First-principles data

At the MACE-MPA-0 (machine-learned potential) level, monoclinic RhCo4Pt3 (space group C2/m) shows a formation energy of 0.0 eV/atom.
According to HSEsol, a neutral W-on-Cr antisite in Ta4WCr (space group P4/mmm) (24-atom cell) has a density of states within about 0.4 eV of the Fermi level of 0.832 states/eV per atom.
According to DFT (LDA), cubic Na2LiRhH6 (space group Fm-3m) has a longitudinal speed of sound in a polycrystal of 5.639 km/s, a transverse speed of sound in a polycrystal of 3.494 km/s and an elastic Debye temperature of 553.8 K.
According to r2SCAN+SOC, Si-site In (In_Si) in hexagonal LuAuSi (space group P-6m2) (1 in 8) (remark: doubtful: it includes the strain energy of another functional's geometry) has a substitution energy of 0.4 eV.
At the hybrid DFT (HSE06) level, the (100) face of tetragonal Cs4RhO4 (space group I4/m) (12.9 Å film) (remark: not the ground state) shows an electron affinity of 1.0 eV.
According to SOGGA, the (100) face of perovskite LuGaO3 (space group Pnma) (11.0 Å film) has a computed smallest direct gap of 2.564 eV.
According to optPBE-vdW, rhombohedral TeSe2 (space group R-3m) has a volume of 29 Å³/atom.
At the hybrid DFT (HSE06) level, a (100) film of AuIn3 (about 10 Å thick) shows a work function of 4.0 eV.
At the DFT (LDA) level, neutral antisite S on the Rh sublattice (S_Rh) in tetragonal PdRh2S4 (space group I41/amd) (28-atom cell, from the pure elements) (remark: doubtful: it includes the strain energy of another functional's geometry) shows a formation energy of 1.4 eV.
At the PET-OMat-S (machine-learned potential) level, YLu3Cu4C4 (space group I-42m) shows a bulk modulus of 122 GPa.
According to DFT (LDA), the (110) surface of TiVAl2 (space group P4/mmm) (3.8 Å film) (remark: doubtful: it includes the strain energy of another functional's geometry) has a surface energy of 2.1 J/m2.
At the DFT (PBEsol) level, the (110) face of cubic K2LaO6At (space group Fm-3m) (9.2 Å film) shows an electron affinity of 5.5 eV.
At the HSEsol+SOC level, the (110) surface of LaYPdCu (space group F-43m) (7.5 Å film) (remark: doubtful: it includes the strain energy of another functional's geometry) shows a surface energy of 1.0 J/m2.
According to DFT (r2SCAN), N-site B (B_N) in tetragonal BaCo2N2 (space group I4/mcm) (1 in 12) has a lattice constant a of 6.054 Å, a lattice constant c of 9.057 Å, a mean distance from the doped site to its 3 nearest neighbours of 1.882 Å and a change in volume per atom of 1.414 %.
At the DFT (PBEsol) level, rhombohedral BeHg3TeS3 (space group R3m) shows a formation energy of -0.3 eV/atom.
According to hybrid DFT (HSE06), Au-site Pt (Pt_Au) (12-fold site) in tetragonal Au5SiSb (space group P4/mmm) (1 in 20) has a density of states within about 0.4 eV of the Fermi level of 0.237 states/eV per atom.
At the MACE-MPA-0 (machine-learned potential) level, rhombohedral Au3SnBi3 (space group R-3) (remark: without LO-TO splitting) shows a highest zone-center phonon frequency of 117 cm-1.
According to r2SCAN+SOC, In-site Ga (Ga_In) in tetragonal Sc3AuIn2 (space group P4/mmm) (1 in 8) (remark: doubtful: it includes the strain energy of another functional's geometry) has a substitution energy of -0.1 eV.
According to DFT (r2SCAN), isokite (CaMgPO4F) has a computed widest gap near the Fermi level of 6.593 eV and a computed gap between filled and empty levels of 6.593 eV.
According to r2SCAN+rVV10, Ge-site Ni (Ni_Ge) in trigonal GeSb4Te7 (1 in 4) has a net spin moment of the cell of 2 μB and a largest spin moment on one atom of 1.206 μB.
According to DFT (LDA), a neutral Ca vacancy in Ca2LaN2 (space group R-3m) (35-atom cell, from the pure elements) (remark: doubtful: it includes the strain energy of another functional's geometry) has a formation energy of 2.7 eV.
According to PBEsol+D3(BJ), the (111) face of bcc Sr (8.1 Å film) has a density of states within about 0.2 eV of the Fermi level of 1.679 states/eV per atom.
According to hybrid DFT (HSE06), tetragonal PtCu3 (space group I4/mmm) has a density of states within about 0.2 eV of the Fermi level of 0.212 states/eV per atom.
At the DFT (r2SCAN) level, Si-site Cd (Cd_Si) in cristobalite SiO2 (space group P41212) (1 in 8) shows a substitution energy of 10.9 eV.
According to r2SCAN+rVV10, Ga-site P (P_Ga) in tetragonal Ga2S2Te (space group I41md) (1 in 12) (remark: doubtful: it includes the strain energy of another functional's geometry) has a substitution energy of 2.8 eV.
According to hybrid DFT (HSE06), Sn-site Ga (Ga_Sn) in hexagonal RbSnBi (space group P63mc) (1 in 8) has a computed gap between filled and empty levels of 0.000 eV.
At the DFT (LDA) level, the (100) face of tetragonal Rb2CuAuCl6 (space group I4/mmm) (3.5 Å film) shows a work function of 5.2 eV.
According to DFT (PBEsol), Ge5Si2C (space group Cm) has a density of states within about 0.4 eV of the Fermi level of 0.081 states/eV per atom.
At the rev-vdW-DF2 level, Hf-site Ir (Ir_Hf) in CdI2-type HfTe2 (1 in 9) shows a density of states within about 0.4 eV of the Fermi level of 0.265 states/eV per atom.
According to DFT (r2SCAN), the (010) face of orthorhombic CoNiGe2 (space group Pmn21) (15.9 Å film) has a mean distance to the nearest neighbour of 2.326 Å, a distance between the film's outermost nuclei of 14.88 Å and a shortest distance between two atoms of 2.306 Å.
At the DFT (r2SCAN) level, the (010) face of perovskite BiInO3 (space group Pna21) (5.6 Å film) shows an electron affinity of 2.4 eV.
According to DFT (r2SCAN), the (001) face of orthorhombic Cu2In (space group Cmcm) (6.4 Å film) has a computed band gap of 0.0 eV.